Computed values

SnSi3 (space group P3m1), neutral Si vacancy (next to 4 Si), 36-atom cell / r2SCAN meta-GGA / mean outward relaxation of the nearest neighbours around the defect -0.600 angstrom / largest atomic shift in the host crystal 2.262 angstrom
2H-WS2 (space group P63/mmc), neutral S-on-W antisite, 24-atom cell / rev-vdW-DF2 / mean outward relaxation of the nearest neighbours around the defect 0.025 angstrom / largest atomic shift in the host crystal 0.069 angstrom
CdHg2ZnTe4 (space group I-4), neutral antisite zinc on the mercury sublattice (site 2 of 2), calculated in a cell of 32 atoms / DFT (PBEsol) / mean outward relaxation of the nearest neighbours around the defect -0.143 angstrom / largest atomic shift in the host crystal 0.145 angstrom
zircon-type LuPO4 (space group I41/amd), neutral Lu vacancy, 36-atom cell / DFT (PBEsol) / mean outward relaxation of the nearest neighbours around the defect 0.072 angstrom / largest atomic shift in the host crystal 0.092 angstrom
In2GaSbAs2 (space group P3m1), neutral gallium vacancy (next to 1 As and 3 Sb), calculated in a cell of 48 atoms / DFT (PBE) / mean outward relaxation of the nearest neighbours around the defect -0.313 angstrom / largest atomic shift in the host crystal 0.399 angstrom
PbSiC2 (space group P3m1), neutral silicon vacancy (site 2 of 3), calculated in a cell of 36 atoms / DFT (PBEsol) / mean outward relaxation of the nearest neighbours around the defect 0.408 angstrom / largest atomic shift in the host crystal 0.641 angstrom
CsRbNaScF6 (space group F-43m), neutral antisite cesium on the rubidium sublattice, calculated in a cell of 40 atoms / DFT (PBEsol) / mean outward relaxation of the nearest neighbours around the defect 0.036 angstrom / largest atomic shift in the host crystal 0.037 angstrom
HfSiC2 (space group R3m), neutral silicon vacancy, calculated in a cell of 28 atoms / DFT (PBE) / mean outward relaxation of the nearest neighbours around the defect 0.447 angstrom / largest atomic shift in the host crystal 0.544 angstrom
LaAsTe (space group Pnma), neutral antisite arsenic on the tellurium sublattice, calculated in a cell of 24 atoms / DFT (PBEsol) / mean outward relaxation of the nearest neighbours around the defect -0.084 angstrom / largest atomic shift in the host crystal 0.130 angstrom
ordered Ga0.5Al0.5N (space group P3m1), neutral aluminum vacancy, calculated in a cell of 36 atoms / DFT (PBE) / mean outward relaxation of the nearest neighbours around the defect 0.244 angstrom / largest atomic shift in the host crystal 0.259 angstrom
Sc3AlN (space group Pm-3m), neutral antisite aluminum on the nitrogen sublattice, calculated in a cell of 40 atoms / DFT (PBEsol) / mean outward relaxation of the nearest neighbours around the defect 0.177 angstrom / largest atomic shift in the host crystal 0.177 angstrom
BeBr2 (beryllium dibromide) (space group Ibam), neutral beryllium vacancy, calculated in a cell of 30 atoms / r²SCAN+D3(BJ) / mean outward relaxation of the nearest neighbours around the defect -0.087 angstrom / largest atomic shift in the host crystal 0.710 angstrom
LiTi3S6 (space group P-3m1), neutral sulfur vacancy (site 3 of 3), calculated in a cell of 40 atoms / PBE+D3(BJ) / mean outward relaxation of the nearest neighbours around the defect 0.059 angstrom / largest atomic shift in the host crystal 0.074 angstrom
alpha-germanium(II) telluride, neutral tellurium vacancy, calculated in a cell of 32 atoms / DFT (PBE) / mean outward relaxation of the nearest neighbours around the defect -0.243 angstrom / largest atomic shift in the host crystal 0.260 angstrom
LaB6 (lanthanum hexaboride) (space group Pm-3m), neutral lanthanum vacancy, calculated in a cell of 28 atoms / DFT (PBEsol) / mean outward relaxation of the nearest neighbours around the defect -0.008 angstrom / largest atomic shift in the host crystal 0.012 angstrom
ordered ZnSe0.5Te0.5 (space group Pm), neutral tellurium vacancy (site 1 of 3), calculated in a cell of 24 atoms / DFT (PBEsol) / mean outward relaxation of the nearest neighbours around the defect -0.319 angstrom / largest atomic shift in the host crystal 0.762 angstrom